- 4H-SiC, pair made of a nitrogen substitutional on carbon and a sulfur substitutional on carbon (N$_\text{C}$–S$_\text{C}$), 4H polytype, charge 0, spin 1/2, on the hexagonal site of C and the quasi-cubic site of C, about Cs symmetry, nucleus: C with 4 Si at 1.84 to 1.89 Å, 1.84 Å from the atom with the most spin: DD-PBE0 on HSE06 geometries (remark: probably depends on the cell's size; rough, as it's sensitive to the k-mesh) isotropic ¹³C hyperfine coupling a 47.3 MHz, axial ¹³C hyperfine coupling b (A∥ = a + 2b) 1.13 MHz